the gas-phase dissociative electron attachment e⁻ + SnBr2I → SnBr2 + I⁻ / B2GP-PLYP-D3(BJ)//ωB97X-D3(BJ) (remark: not checked against measurements) / thermochemical threshold energy at 0 K: -2.05 eV
H atom elimination from SnH(CF3) upon gas-phase electron capture to leave the Sn(CF3)⁻ anion / CCSD(T)//ωB97X-D3(BJ) (remark: not checked against measurements) / thermochemical threshold energy at 0 K: 0.87 eV
gas-phase dissociative electron attachment e⁻ + n-C6H14 → CH3CHCH2CH2CH2CH3⁻ + H, parent molecule: hexane / CCSD(T)//ωB97X-D3(BJ) (remark: not checked against measurements) / thermochemical threshold energy at 0 K: 4.25 eV
gas-phase dissociative electron attachment e⁻ + Mo(MeCp)(CO)2(NO) → Mo(CO)2(NO) + MeCp⁻ / r²SCAN-D4//ωB97X-D3(BJ) (remark: not checked against measurements; the double hybrid and the other functionals disagree) / thermochemical threshold energy at 0 K: 3.26 eV
the gas-phase dissociative ionization e⁻ + Sb(iPr)Cl2 → SbCl2 + iPr⁺ + 2 e⁻ / ωB97M-V//ωB97X-D3(BJ) (remark: not checked against measurements) / thermochemical threshold energy at 0 K: 9.52 eV
gas-phase ion-pair formation e⁻ + InCl3(NMe3) → InCl2(NMe3)⁺ + Cl⁻ + e⁻ / ωB97M-V//ωB97X-D3(BJ) (remark: not checked against measurements) / thermochemical threshold energy at 0 K: 7.23 eV
gas-phase dissociative ionization e⁻ + Ir(hfac)(C2H4) → Ir(C2H4)⁺ + hfac + 2 e⁻, hfac: hexafluoroacetylacetonato / ωB97M-V//ωB97X-D3(BJ) (remark: not checked against measurements) / thermochemical threshold energy at 0 K: 11.36 eV
the gas-phase dissociative electron attachment e⁻ + MgCl(OSiMe3) → MgCl⁻ + OSiMe3 / PBE0-D3(BJ)//ωB97X-D3(BJ) (remark: not checked against measurements) / thermochemical threshold energy at 0 K: 3.15 eV
gas-phase dissociative electron attachment e⁻ + Ga(dmae) → Ga⁻ + dmae, dmae: 2-dimethylaminoethoxo / ωB97M-V//ωB97X-D3(BJ) (remark: not checked against measurements; an atom's spin-orbit lowering may be too small) / thermochemical threshold energy at 0 K: 4.21 eV
the gas-phase dissociative ionization e⁻ + Ru(CO)2(PH3) → Ru(CO)(PH3) + CO⁺ + 2 e⁻ / PBE0-D3(BJ)//ωB97X-D3(BJ) (remark: not checked against measurements; a ground state's spin is unsure) / thermochemical threshold energy at 0 K: 15.93 eV
gas-phase dissociative ionization e⁻ + AlCpMe2 → AlMe2⁺ + Cp + 2 e⁻ / ωB97M-V//ωB97X-D3(BJ) (remark: not checked against measurements) / thermochemical threshold energy at 0 K: 9.51 eV
the gas-phase dissociative ionization e⁻ + SiEtCl2 → SiCl2⁺ + C2H5 + 2 e⁻ / B2GP-PLYP-D3(BJ)//ωB97X-D3(BJ) (remark: not checked against measurements) / thermochemical threshold energy at 0 K: 11.41 eV